Computed values

SrPdZnGe₂ (No. 119) was studied in r²SCAN, where its volume equals 19.8 Å³/atom.